DFT results

| compound | case | method | remark | result |
|---|---|---|---|---|
| Si dangling bond (backed by two Si and one O) with added OH near the interface of HfO2/SiO2 on Si(001) | 0.6 Å beneath the top (001) surface of Si in contact with SiO2, interface 1 | r2SCAN | one site in one model; the site was built around H, so may be tight; a lower structure may be missing; not checked against measurements | EB vs. free OH radical, positive if bound, constant charge 0 4.95 eV; binding energy (positive if bound) relative to a free OH radical (Fermi level at the VBM of Si) 4.84 eV; binding energy (positive if bound) relative to a free OH radical (Fermi level at mid-gap of Si) 4.95 eV; binding energy (positive if bound) relative to a free OH radical (Fermi level at the CBM of Si) 4.95 eV |
| Si dangling bond (backed by two N and one O) with added OH near the interface of Si4O5N2 on Si(001) | d_int = 1.9 Å (in a-Si4O5N2, from interface #1) | HSE06 | one site in one model; the site was built around H, so may be tight; a lower structure may be missing; not checked against measurements | EB vs. free OH radical, positive if bound, constant charge 0 5.58 eV; binding energy (positive if bound) relative to a free OH radical (Fermi level at the VBM of Si) 4.45 eV; binding energy (positive if bound) relative to a free OH radical (Fermi level at mid-gap of Si) 5.01 eV; binding energy (positive if bound) relative to a free OH radical (Fermi level at the CBM of Si) 5.58 eV |
| In dangling bond (backed by two As and one O) with added OH near the interface of HfO2 on In-terminated InAs(001) | 0.2 Å beneath interface 1 in InAs, upper cation-terminated (001) InAs–HfO2 interface | r2SCAN | one site in one model; the site was built around H, so may be tight; a lower structure may be missing; the passivant also bonds to other atoms; a nearby site is lower; a lower state of another sort isn't counted; not checked against measurements | EB vs. free OH radical, positive if bound, constant charge 0 4.02 eV; binding energy (positive if bound) relative to a free OH radical (Fermi level at the VBM of InAs) 3.29 eV; binding energy (positive if bound) relative to a free OH radical (Fermi level at mid-gap of InAs) 3.29 eV; binding energy (positive if bound) relative to a free OH radical (Fermi level at the CBM of InAs) 3.29 eV |
| Si dangling bond (backed by two N and one O) with added OH near the interface of Si2N2O on Si(001) | d_int = 3.5 Å (in a-Si2N2O, from interface #1) | HSE06 | one site in one model; the site was built around H, so may be tight; a lower structure may be missing; not checked against measurements | EB vs. free OH radical, positive if bound, constant charge 0 5.50 eV; binding energy (positive if bound) relative to a free OH radical (Fermi level at the VBM of Si) 5.50 eV; binding energy (positive if bound) relative to a free OH radical (Fermi level at mid-gap of Si) 5.50 eV; binding energy (positive if bound) relative to a free OH radical (Fermi level at the CBM of Si) 5.50 eV |
| SiO2 on biaxially strained Si0.75Ge0.25(001) (in-plane lattice constant of Si) | Si dangling bond (backed by two Si and one Ge, a model of the Pb1 centre) with added OH near the interface, 1.0 Å deep in Si0.75Ge0.25, measured from interface 1 | r2SCAN | one site in one model; the site was built around H, so may be tight; a lower structure may be missing; not checked against measurements | EB vs. free OH radical, positive if bound, constant charge 0 4.31 eV; binding energy (positive if bound) relative to a free OH radical (Fermi level at the VBM of Si0.75Ge0.25) 4.31 eV; binding energy (positive if bound) relative to a free OH radical (Fermi level at mid-gap of Si0.75Ge0.25) 4.31 eV; binding energy (positive if bound) relative to a free OH radical (Fermi level at the CBM of Si0.75Ge0.25) 4.30 eV |
| Si dangling bond (backed by two Ge and one O) with added OH near the interface of HfO2/SiO2 on Si0.75Ge0.25(001) strained to Si | lower Si0.75Ge0.25 (001) face against SiO2, interface 4, 0.4 Å into Si0.75Ge0.25 | HSE06 | one site in one model; the site was built around H, so may be tight; a lower structure may be missing; not checked against measurements | EB vs. free OH radical, positive if bound, constant charge 0 5.20 eV; binding energy (positive if bound) relative to a free OH radical (Fermi level at the VBM of Si0.75Ge0.25) 5.20 eV; binding energy (positive if bound) relative to a free OH radical (Fermi level at mid-gap of Si0.75Ge0.25) 5.20 eV; binding energy (positive if bound) relative to a free OH radical (Fermi level at the CBM of Si0.75Ge0.25) 4.98 eV |
| Ga dangling bond (backed by three N) with added OH near the interface of SiO2 on the polar faces of GaN | 0.7 Å deep in GaN, interface 1, Ga-face (0001) GaN/SiO2 | HSE06 | one site in one model; the site was built around H, so may be tight; a lower structure may be missing; the passivant also bonds to other atoms; not checked against measurements | EB vs. free OH radical, positive if bound, constant charge 0 4.51 eV; binding energy (positive if bound) relative to a free OH radical (Fermi level at the CBM of GaN) 4.51 eV |
| As dangling bond (backed by one Al, one Ga and one In) with added OH near the interface of Al2O3 on As-terminated In0.5Ga0.5As(001) | In0.5Ga0.5As side of interface 2 with Al2O3 (lower In0.5Ga0.5As(001) face, As-terminated), distance 0.8 Å | HISS | one site in one model; the carrier is trapped on other atoms nearby; the site was built around H, so may be tight; a lower structure may be missing; the passivant also bonds to other atoms; a nearby site is lower; a lower state of another sort isn't counted; not checked against measurements | EB vs. free OH radical, positive if bound, constant charge 0 3.39 eV |